Simulation summary

Compound  System  Functional  Remark  Change in adsorption energy relative to the clean surface (positive = weaker binding) [eV]
WCl<sub>5</sub> on Si-terminated tetragonal WSi<sub>2</sub>(112) with 6.4 preadsorbed Cl atoms per nm²  1.24 nm² cell  r²SCAN+rVV10//rev-vdW-DF2  the same calculation in rev-vdW-DF2 missed its lab check on clean surfaces; the surface itself rearranges; the layer has a lower arrangement that the search missed; may include a further rebuilding of the surface; it binds differently on the clean surface  2.52